When the (Ge(Zr)–Si(Zr)) defect complex in monoclinic ZrO2 (charge 0, C1 symmetry) is calculated with HSE06 at r²SCAN's lattice, the average distance between the defect Si atom and 4 neighboring O atoms is 1.665 Å.